Calculated properties

compound  space group  case  functional  remark  result
free-standing (0001) film of hexagonal La2O3, space group P-3m1, 6 cation layers thick  -  Y-doped, 1 Y for La per 53 Å² cell, dopants in the second cation plane, bare, 2 × 2 lateral supercell, indexing cell 3.9 × 3.9 × 6.1 Å  r2SCAN on r2SCAN+rVV10 geometries  not checked against measurements  solution energy (taking up bixbyite Y2O3 and giving off hexagonal La2O3) 0.269 eV per Y; change in vacuum-level discontinuity on dopant incorporation (surface near the dopants minus remote surface) 0.02 eV
hydroxylated monoclinic ZrO2(-111) surface (4.5 bridging OH/nm²)  -  C atom (bonded to 3 H and Ga; C-Ga 1.98 Å) of intact adsorbed GaMe3, coverage = 0.75/nm2  PBEsol ΔSCF on r2SCAN+rVV10 geometries  its lab check passed, but had no case like this; a bond of the surface opens  C 1s core-level binding energy (CLBE, from the surface's pre-adsorption vacuum level, aligned to one measured peak) 287.94 eV
reaction Ni(dmap)2(g) + 2 SiH(CH3)3(g) → Ni(s) + 2 Si(CH3)3(OCH(CH2N(CH3)2)(CH3))(g) + H2(g)  -  dmap: 1-dimethylamino-2-propoxide  RPBE//rev-vdW-DF2  this method missed its lab check, putting depositions too far uphill  ΔEel for the reaction -2.09 eV; ΔG at 200 °C with each gas at 1 bar -2.22 eV; ΔG at 300 °C with each gas at 1 bar -2.25 eV; ΔG at 400 °C with each gas at 1 bar -2.28 eV
Si(100)-(2×1), with one H on each dimer atom  -  band of the bend of SiH bonded to three Si (4 modes per cell) at the reacting site after the step Si-H* + Hf(NEt2)4 → Si-Hf(NEt2)3* + HNEt2, 1.2 nm² cell  PBEsol  not checked against measurements; the product may have lower forms; rough, from few k-points  infrared intensity per cell, sum of the two in-plane polarizations 1100 km/mol
am-InGaZnO4 with a surface OH concentration of 6.9 per nm²  -  C atom (in C6H16HfN2; bonded to 3 H and C; 2.7 Å above the adsorbate-free surface's top heavy atom) of the adsorbed product of the step O-H* + O-Hf(NEtMe)3* → (O)2Hf(NEtMe)2* + HNEtMe (earlier: Hf(NEtMe)4 binds at O-H and loses NEtMe as HNEtMe), coverage = 0.86/nm2  r2SCAN+rVV10  one small patch, and a learned potential made the glass; the surface is metastable, as it has a lower form; the product may have lower forms  minimum bond distance r_min(C–H) 1.09 Å; longest C-H bond distance 1.10 Å; r(C-C) 1.52 Å
interstitial Pd in a-SiCN:H with 39 at.% H  -  mean over the most stable site of each cell  r²SCAN  not checked against measurements; the glass is a bond-switching model  charge-state transition level (2+/0) referenced to the VBM 0.36 eV; charge-state transition level (0/−) referenced to the VBM 3.24 eV
Al(N(CH3)2)2(CH3) adsorbed on Al-terminated γ-TiAl(110)  -  -  detailed balance with unit sticking on r2SCAN+rVV10//rev-vdW-DF2  the same calculation in rev-vdW-DF2 missed its lab check on binding energies; the slab's lower magnetic state isn't used  log10(kd/s⁻¹) for desorption at 400 °C -0.6
a shorted capacitor of polar (Pca21) Hf0.5Zr0.5O2 (111) between Pt(111) electrodes  -  6 cation planes thick, ordered alloy, fcc Pt strained to fit the film, abrupt single-domain model, polarization counted from cubic fluorite, with 1/2 O removed for each outermost cation at its top interface, polarized toward the top interface  r2SCAN+rVV10  not checked against measurements; an electrode reconstructed  electric field across the film thickness (negative when opposing the polarisation) -1.6 MV/cm
SiH3CH3 adsorbed on a PtSi(011) slab (axes b < a < c), Si-terminated and precovered with 7.6 F per nm²  -  in-plane cell area 1.58 nm²  rev-vdW-DF2  the surface itself rearranges; the layer rearranges into a lower form than its reference; it may split as it lands; the layer has a lower arrangement that the search missed; may include a further rebuilding of the surface  minimum adsorbate–surface H–Pt distance 1.92 Å; d(C–H) in the adsorbate 1.10 Å; d(C–Si) in the adsorbate 1.86 Å; maximum Si-H bond length within the adsorbate 1.59 Å
hafnon (HfSiO4)  -  pair made of a silicon vacancy and a fluorine atom occupying an oxygen lattice site, q = -3  r²SCAN  such values missed their lab check  O 1s binding-energy shift from the defect-free crystal in the initial-state approximation (average of 2 atoms 3.6 Å from the defect center) -0.67 eV; O 1s binding energy shift relative to defect-free bulk in the initial-state approximation (single atom 4.2 Å from the defect centre) -0.90 eV; O 1s binding energy shift relative to defect-free bulk in the initial-state approximation (single atom 4.6 Å from the defect centre) -1.29 eV
splitting of RuO3(OH)* into RuO3* + OH* on the mixed aluminum/ruthenium-terminated RuAl(110) surface  -  -  RPBE//rev-vdW-DF2  this method puts whole depositions too far uphill  reaction energy at infinite separation of the adsorbed species -0.29 eV
zinc-blende GaP  -  pair made of a magnesium atom occupying a gallium lattice site and a cadmium atom occupying a gallium lattice site, ground-state configuration in each charge state  HSE06  a doubtful electronic state; a charge isn't stable at this strain; not checked against measurements  E_f(ε) − E_f(0) for charge state q = 0, biaxial strain ε = +2% in the (001) plane, most favorable orientation -351 meV
amorphous In-Ga-Zn oxide (In:Ga:Zn = 10:1:1)  -  O atom (bonded to 4 In; 3.54 Å from the defect) at interstitial H (charge +1; as a hydroxyl; nearest metals Zn at 2.5 Å, In at 2.7 Å, In at 2.8 Å, In at 2.8 Å and In at 3.4 Å)  LAK on r2SCAN geometries  such values missed their lab check; a learned potential made the glass  ¹⁷O quadrupole coupling constant (C_Q) 1.44 MHz
wurtzite AlN  P6_3mc, hexagonal  pair made of an yttrium atom occupying an aluminum lattice site and an oxygen atom occupying a nitrogen lattice site, charge 0, spin 1/2, about C1 symmetry, nucleus: N with 4 Al at 1.87 to 1.90 Å, 1.9 Å from the atom with the most spin  HSE06  this charge is never the stable one  nitrogen-14 hyperfine interaction tensor eigenvalue closest to zero 33.5 MHz; nitrogen-14 hyperfine interaction tensor eigenvalue with the middle absolute value 33.7 MHz; largest-magnitude principal value of the ¹⁴N hyperfine tensor 40.1 MHz; part of the ¹⁴N hyperfine constant a_iso due to core-electron spin polarization -1.43 MHz
amorphous Ga-Zn oxide (Ga:Zn = 5:1)  -  O atom (of those within 4 Å) whose 1s level changes most at an O vacancy (charge 0)  LAK with a full core hole on r2SCAN geometries  such values missed their lab check; a learned potential made the glass; some sites include a lasting rearrangement of the glass  mean O K-edge absorption onset over 32 sites (cross-section threshold 0.25 Mb, 1 eV broadening, calibrated to the measured ZnO peak) 532.27 eV; 32-site minimum of the O K-shell photoabsorption threshold Eth (0.25 Mb crossing, 1 eV smearing, calibrated to the experimental ZnO peak position) 531.44 eV; onset energy E_onset of the O K absorption edge at 0.25 Mb (largest of 32 site values, 1 eV broadening, calibrated against the measured ZnO peak) 533.19 eV; SD (1σ) of the O K-edge XANES onset energy over 32 sites 0.46 eV; mean O K-edge absorption onset over the 3 sites bonded to 2 Ga (cross-section threshold 0.25 Mb, 1 eV broadening, calibrated to the measured ZnO peak) 531.60 eV; mean O K-edge absorption threshold energy over the 14 sites coordinated to 2 Ga and 1 Zn (defined at 0.25 Mb, 1 eV broadening, energy axis calibrated on the measured ZnO peak) 532.29 eV
amorphous InGaZnO_x (In/Ga/Zn molar ratio 2/2/1)  -  O atom (of a hydroxyl; neighbours Ga at 1.87 Å (which has 4 O), Ga at 2.05 Å (5 O); H at 0.997 Å; 1.0 Å from the defect) at interstitial H (charge +1; as a hydroxyl; nearest metals Ga at 2.2 Å, Ga at 2.5 Å, Ga at 2.7 Å, In at 2.8 Å and Ga at 3.3 Å), broadening width 1 eV, energies corrected to reproduce the experimental peak in ZnO  r2SCAN with a full core hole  not checked against measurements; a learned potential made the glass  O K-edge absorption cross section at the 1st of 3 peaks 1.04 Mb; absolute height of the 2nd of 3 peaks in the oxygen K-edge absorption spectrum 1.25 Mb; peak absorption cross section σ_peak at the oxygen K edge (3rd peak out of 3) 0.85 Mb
rhombohedral GeTe  R3m, rhombohedral  polar rhombohedral structure, in compression along [10-10], other stresses relaxed  PBEsol  not checked against measurements; the functionals may not fail in the same way; in r2SCAN an instability sets in before the peak  ideal compressive strength (first maximum of the true stress) 8.05 GPa; nominal compressive strain at the stress maximum 22 %
adsorbate-free InAs(110)  -  etch step *InCl2 + Cl2(g) → *InCl2-Cl + Cl (on 1 As) (Cl2 splitting its Cl-Cl bond; once the site has reacted with 2 Cl2), surface area of 1.57 nm² per cell  r2SCAN+rVV10  -  change in zero-point energy on adsorption, before reaction 0.01 eV
amorphous InGaZnO_x (In/Ga/Zn molar ratio 1/1/2)  -  O atom (bonded to 2 In and 1 Ga; to 1 In, 1 Ga and 1 Zn without the defect; 3.98 Å from the defect) at an O vacancy (charge +2; the missing O was bonded to 2 In and 2 Zn; nearest metals Zn at 2.3 Å, In at 2.3 Å, In at 2.4 Å, Zn at 2.9 Å and Zn at 3.2 Å)  r²SCAN  not checked against measurements; a learned potential made the glass; includes a lasting rearrangement of the glass; without the cell's charged background, about 0.2 eV higher per unit of positive charge; with the core hole its sign may differ  initial-state O 1s binding energy relative to the average for oxygen in the defect-free film -0.35 eV; defect-induced initial-state shift in the O 1s binding energy of the same atom -0.08 eV
reaction TaCp2* → Ta(cyclo[CCHCHCHCH])(Cp)* + H* on N-terminated ε-TaN(10-11)  -  -  r2SCAN+rVV10//rev-vdW-DF2  this method puts whole depositions too far uphill; an adsorbate's ring lies on the surface, and has nearly left its metal  reaction energy at infinite separation of the adsorbed species -1.25 eV
amorphous indium-gallium oxide (1:5 In:Ga)  -  O atom (bonded to 1 In and 2 Ga; 3.57 Å from the defect) at interstitial H (charge +1; as a hydroxyl; nearest metals Ga at 2.5 Å, Ga at 2.6 Å, In at 2.7 Å, Ga at 3.2 Å and Ga at 3.4 Å)  r²SCAN  not checked against measurements; a learned potential made the glass; includes a lasting rearrangement of the glass; without the cell's charged background, about 0.2 eV higher per unit of positive charge; with the core hole its sign may differ  initial-state O 1s binding energy relative to the average for oxygen in the defect-free film -0.48 eV; defect-induced initial-state shift in the O 1s binding energy of the same atom 0.18 eV
fluorinated monoclinic HfO2(001), with 7.6 bridging F per nm²  -  C atom (bonded to 3 H and Si, and to Hf of the surface) of intact adsorbed SiMe3(NHSiMe3), coverage 0.95 per nm²  r2SCAN+rVV10  one of several forms of this termination; the surface is metastable, as it has a lower form  minimum bond distance r_min(C–H) 1.09 Å; longest C-H bond distance 1.10 Å; bonded C–Si distance 1.89 Å; interatomic distance of the C-Hf bond (adsorbate to substrate) 2.85 Å; vertical offset Δz from the highest non-H atom of the pre-adsorption surface 1.5 Å
GaSb-I  -  bismuth atom occupying a gallium lattice site  HSE06  -  lowest stable charge state 0.00 e
gas-phase reaction SnCl4 + CH3CH2OH → Sn(CH3CH2O)Cl3 + HCl  -  -  ωB97X-D3(BJ)  -  newly formed Sn–O bond distance in product 1 1.92 Å; Mayer bond order (MBO) of the newly formed Sn–O bond in the first product 0.96; Hirshfeld stockholder charge on the first product's tin atom 0.62 e; length of the newly formed H–Cl bond in the second product 1.28 Å; Mayer bond order of the new H-Cl bond in the second product 0.99
Ca-doped wurtzite ZnO with Ca on 8.33% of cation sites  -  (0001) film under -1% biaxial strain, one quasirandom Zn44Ca4O48 supercell, lowest of the unconstrained polarization-reversal paths found, 48 f.u. reversed  r2SCAN+rVV10  not checked against measurements  ferroelectric switching barrier 62.3 meV per formula unit
low quartz (SiO2)  -  pair made of a silicon vacancy and a zirconium atom occupying a silicon lattice site, total spin moment of 0 μB in the -2 charge state and 1 μB in the -3 charge state, with a metastable structure in the -2 charge state  DD-r2SCAN  it has rearranged away from the named sites; the same atoms are lower as another defect; a lower electronic state was found; one charge is never the lowest (negative U); an unsure charge correction; one vibration describes it poorly; such values missed their lab check  Huang–Rhys factor S for relaxation in charge state -2 from the geometry of charge state -3 70; accepting-mode phonon energy ħΩ for charge state -2, along the -2/-3 configuration coordinate 52 meV; Huang–Rhys factor S for relaxation in charge state -3 from the geometry of charge state -2 300; accepting-mode phonon energy ħΩ for charge state -3, along the -2/-3 configuration coordinate 16 meV
pristine Al(111)  -  C atom (bonded to 3 H and N; one of 8 alike) of intact adsorbed Zr(NMe2)4, coverage = 0.91/nm2  RPBE ΔSCF on r2SCAN+rVV10 geometries  its lab check passed, but had no case like this  C 1s binding energy (referenced to the Fermi level, calibrated to one measured line) 285.77 eV
aqueous cleavage of the Si-Ge bond of SiH2-Ge on an edge of a ten-atom cage cut from silicon and capped with H, as on a (100) face, with Si elsewhere (a cluster model of SiGe) by HF2⁻  -  1 M etchant, 3 more waters treated explicitly, associative channel  LC-ωPBE-D3(BJ)/SMD//B3LYP-D4  this method missed its lab check; rough, as its top isn't a saddle; ωB97M-V's barriers for Ge and SiGe are far above those from measured etch rates  free energy of activation ΔG_act (25 °C, max. rise from reactants or any prior minimum) 101.7 kJ/mol; log10 of the reaction rate per bond in 1/s from the Eyring equation at 25 °C with 1 M etchant -5.0
a-Si3N4 surface model with 4.3 NH2 sites and 4.3 NH sites per nm²  -  etch step (*N)2(*NH)Si(OH) + H2O(g) → (*N)2Si(OH)2···*NH2 (H2O adding across the Si-N back bond (to *NH)), Si with O at 1.64 Å and N at 1.71, 1.79 and 1.86 Å in the initial state, 1.16 nm² per cell  r2SCAN+rVV10  not checked against measurements; its edge-sharing tetrahedra may be unusually reactive; one patch of a glass that a learned potential made; one site of one small amorphous model; other bonds change too; the surface is metastable, as it has a lower form  energy of reaction (infinitely separated reactants to product) -1.20 eV
the first transition state in the aqueous cleavage of the Ge-O bond of Ge(OH)3-OGe(OH)3 (a cluster model of GeO2) by HF2⁻  -  4 further explicit waters, etchant at 1 mol/L, associative path; at this point: Ge-F forms  B3LYP-D4/C-PCM  -  Ge(central)–O(leaving) bond length 1.784 Å; modulus of the imaginary frequency ωi 101 cm^-1; germanium–fluorine separation along the forming bond 2.503 Å; attack angle relative to the bond to the leaving group 85 deg
amorphous Si2N2O with 1.7 NH2, 3.4 OH and 3.4 NH per nm²  -  etch step (*O)2Si(OH)2 + H2O(g) + H2O(g) → (*O)Si(OH)3 + *OH + H2O(g) (H2O breaking the Si-O back bond, with a second H2O as the proton's relay; once the site has reacted with 1 H2O), at the Si that starts bonded to O at 1.61, O at 1.62, O at 1.64 and O at 1.65 Å, whose 1.65 Å bond breaks, 1.18 nm² cell  r2SCAN+rVV10  not checked against measurements; a better way to the gas may need less; its edge-sharing tetrahedra may be unusually reactive; one patch of a glass that a learned potential made; one site of one small amorphous model; the reference surface relaxed to a lower form; the surface is metastable, as it has a lower form  desorption energy of the gas-phase product 0.47 eV
reaction AlH(hfac)* → Al(hfac)* + H* on Al/Cu-terminated η2-CuAl(001) (axes b < c < a)  -  hfac: hexafluoroacetylacetonate  harmonic transition-state theory on rev-vdW-DF2  this method missed its lab check on barriers  log10(k1/s⁻¹), forward step, T = 200 °C 1.6; log10(k1/s⁻¹), forward step, T = 300 °C 3.7; log10(k1/s⁻¹), forward step, T = 400 °C 5.2; log10 of the backward rate constant in site⁻¹ s⁻¹ at 300 °C and unit coverages 8.0